Calculated properties

When a Zn atom (bonded to 4 O; 3.96 Å from the defect) (the lower in coupling of 2 such) at an O vacancy holding one H (charge +1; as H on metal; the missing O was bonded to 3 Ga; nearest metals Ga at 1.9 Å, Ga at 2.4 Å, Ga at 2.8 Å, Zn at 2.9 Å and Zn at 3.4 Å) in a-Ga-Zn-O (cation ratio Ga:Zn = 1:1) is calculated with LAK on r2SCAN geometries (remark: such values missed their lab check; a learned potential made the glass), the quadrupole coupling C_Q of ⁶⁷Zn is -17.2 MHz.
We ran LAK on r2SCAN+rVV10 geometries on Mo-site-doped 2H-MoS2 (P63/mmc) with an atomic ratio Ta/(Mo + Ta) of 3.12% (5.8×10²⁰ cm⁻³) (bulk layered crystal, periodic array of neutral dopants, at the undoped r2SCAN+rVV10 lattice, no spin-orbit coupling) (remark: not checked against measurements) and found that its shift of the valence band edge on doping (aligned at the host's cores) is 0.064 eV, its spectral weight kept by the valence band edge is 96 %, its share of the valence band edge on Ta is 2.1 %, its shift of the conduction band edge on doping (aligned at the host's cores) is 0.027 eV, its spectral weight kept by the conduction band edge is 97 % and its share of the conduction band edge on Ta is 0.3 %.
When copper interstitial migration in argutite (germanium oxide) (path: the lowest for long-range travel along one line, charge +1) is calculated with HSE06 (remark: a rival form or path lies close; not checked against measurements), the migration volume (positive if pressure raises the barrier) is 1.2 Å³, the slope of the migration barrier with tensile biaxial strain in the (001) plane is -40 meV/%, the slope of the migration barrier with tensile strain under uniaxial stress along [100] (minimum over orientations) is -47 meV/% and the slope of the migration barrier with tensile strain under uniaxial stress along [100] (maximum over orientations) is 25 meV/%.
We ran PBEsol on monoclinic (P21/c) HfO2 where Y and Ge occupy 12.5% and 6.25% of the cation sites and compensating vacancies occupy 3.12% of the O sites (stress-free, one quasi-random Hf26Y4Ge2O62 cell) (remark: not checked against measurements) and found that its mean optical permittivity is 4.79.
We ran r2SCAN ΔSCF on r2SCAN+rVV10 geometries on an F atom (bonded to Al of the surface; accepting an H bond from O) of reacted HF (split into F (on Al) and H2O (with OH from the slab, with no bond to the surface)) on OH-terminated α-Al2O3(0001) with terminal and bridging OH densities of 5.1 and 5.1 nm⁻², respectively (coverage 0.73 per nm²) (remark: its lab check passed, but had no case like this; other products may be lower) and found that its core-level F 1s binding energy (from the vacuum level of the adsorbate-free surface, calibrated to one measured line) is 691.03 eV.
We ran PBEsol on rock salt Al0.67Sc0.33N with C on 2.08% of the anion sites and O on 2.08% of the anion sites (stress-free, one quasi-random Al32Sc16CN46O cell) (remark: not checked against measurements) and found that its lattice constant a is 4.215 Å.
When the (Bi_Ge + S_Ge) complex in diamond-cubic germanium (at the measured lattice, charge -1, atom: Bi with 4 Ge at 2.71 to 3.17 Å and 1 S at 3.19 Å, part of the defect) is calculated with HSE06 ΔSCF on r2SCAN geometries (remark: such values missed their lab check, which had only other elements; one k-point can split like atoms by about 0.3 eV; the frozen core may make Bi's shifts too large), the core-level Bi 4f binding-energy shift (relative to Bi on Ge's site at charge +1) is -0.97 eV.
We ran rev-vdW-DF2 on the band of the C-C stretch of CH3 bonded to C (mixed with the C-C stretch of CH2 bonded to C and Si; one mode per cell) at the reacting site after the step O-H* + Si(nPr)(OMe)3 → O-Si(nPr)(OMe)2* + MeOH on α-cristobalite SiO2(101) surface with 4.9 single silanol groups per nm² (1.6 nm² cell) (remark: the product may have lower forms) and found that its mean length of the stretching bonds is 1.527 Å.